Calculated properties

Task: estimate the r2SCAN+rVV10 result for Y-Ta co-doped m-HfO2 (P21/c), 6.25 cat% Y and 6.25 cat% Ta (zero stress, one Hf28Y2Ta2O64 special quasirandom structure (SQS)) (remark: not checked against measurements).
Answer: tr(ε∞)/3 4.61

Task: estimate the PBEsol result for La-P co-doped m-Hf0.5Zr0.5O2 (P21/c), 6.25 cat% La and 6.25 cat% P (zero stress, one Hf14Zr14La2P2O64 special quasirandom structure (SQS)) (remark: not checked against measurements).
Answer: tr(ε∞)/3 4.94